When NiSi2 in Fm-3m (start: PBEsol) is calculated with G0W0@PBEsol, the lifetime of electrons at 2 eV by G0W0 from PBEsol is 10.6 fs, the inelastic mean free path of electrons at 2 eV by G0W0 from PBEsol is 8.1 nm, the lifetime of holes at 2 eV by G0W0 from PBEsol is 14.4 fs, the inelastic mean free path of holes at 2 eV by G0W0 from PBEsol is 8.5 nm and the inelastic mean free path of electrons at 5 eV by G0W0 from PBEsol is 3.5 nm.
When Fe2CoRh in Pmma is calculated with G0W0@PBEsol, the lifetime of electrons at 2 eV by G0W0 from PBEsol is 2.1 fs, the inelastic mean free path of electrons at 2 eV by G0W0 from PBEsol is 1.4 nm, the inelastic mean free path of electrons at 5 eV by G0W0 from PBEsol is 1.2 nm, the lifetime of holes at 2 eV by G0W0 from PBEsol is 5.0 fs, the inelastic mean free path of holes at 2 eV by G0W0 from PBEsol is 0.7 nm and the ratio of majority to minority electrons' paths at 2 eV by G0W0 from PBEsol is 17.3.
We ran G0W0@PBEsol on lutetium monoselenide in No. 187 (start: PBEsol) and found that its lifetime of electrons at 2 eV by G0W0 from PBEsol is 5.6 fs, its inelastic mean free path of electrons at 2 eV by G0W0 from PBEsol is 2.7 nm and its inelastic mean free path of electrons at 5 eV by G0W0 from PBEsol is 0.7 nm.
When Mn4Fe3Co8Al in Pm-3m (start: PBEsol) is calculated with G0W0@PBEsol, the lifetime of electrons at 2 eV by G0W0 from PBEsol is 4.1 fs, the inelastic mean free path of electrons at 2 eV by G0W0 from PBEsol is 1.0 nm, the lifetime of holes at 2 eV by G0W0 from PBEsol is 4.0 fs, the inelastic mean free path of holes at 2 eV by G0W0 from PBEsol is 0.5 nm, the inelastic mean free path of electrons at 5 eV by G0W0 from PBEsol is 1.0 nm and the ratio of majority to minority electrons' paths at 2 eV by G0W0 from PBEsol is 20.5.